Calculated properties

Formula & Space group & System & Functional & Calculated energy gap [eV] \\
\hline
Fe8Pt6CoPd & #2 & P = 15 GPa & hybrid DFT (HSE06) & 0.00 \\